DFT results

amorphous SiO2 with 4.1 OH per nm², reaction [CHO2]* + MoCl5 → Cl* + [CHO2]MoCl4 at a full inhibitor layer of HCOOH (bound by HCOOH + OH* → CHO2* + H2O; 4.1 per nm²), less one molecule per cell,, 1.45 nm² cell, gas at 10 Pa | transition-state theory on rev-vdW-DF2//r2SCAN+rVV10 (remark: not checked against measurements; a higher saddle may lie on the way; an unconfirmed saddle; one patch of a glass that a learned potential made; the separated products may be too high; the slab has a lower form; with estimated vibrations) | log10 of the net turnover frequency in s⁻¹ at 250 °C, neglecting competing reactions: -4.9 | log10 of the net turnover frequency in s⁻¹ at 400 °C, neglecting competing reactions: -4.2 | log10 of the net turnover frequency in s⁻¹ at 550 °C, neglecting competing reactions: -3.7
an O vacancy in amorphous In-Ga-Zn oxide (In:Ga:Zn = 2:1:3), 162-atom sample no. 4 | HISS (remark: a learned potential made the glass; not checked against measurements; corrected for the glass's own relaxation) | long-range Em from the lowest-energy site in the +2 charge state: 1.94 eV
clean (110) surface of tantalum, reaction MoCl5 → MoCl4* + Cl*, 1.23 nm² supercell, gas pressure 10 Pa | transition-state theory on optB88-vdW//r2SCAN+rVV10 (remark: r2SCAN+rVV10 missed its lab check on sticking probabilities; a lower, reacted state exists; no saddle was found; the path is probably at a poor site; the product can fall back, so it assumes a further step that takes 1 s) | log10 of the net turnover frequency in s⁻¹ at 150 °C, neglecting competing reactions: -0.9 | log10 of the net turnover frequency in s⁻¹ at 250 °C, neglecting competing reactions: -0.8 | log10 of the net turnover frequency in s⁻¹ at 350 °C, neglecting competing reactions: -0.7 | log10 of the net turnover frequency in s⁻¹ at 450 °C, neglecting competing reactions: -0.6
gaseous C5F10O, name: perfluoro(3-methyl-2-butanone) | ωB97M-V//ωB97X-D3(BJ) | IE_v: 11.72 eV | adiabatic IE: 11.16 eV | electron affinity E(optimized neutral) − E(optimized anion): 1.53 eV